{"compound": "Li4HgAs2", "space_group": "P63/mmc", "method": "r2SCAN", "atomic volume [Å3/atom]": 20.9}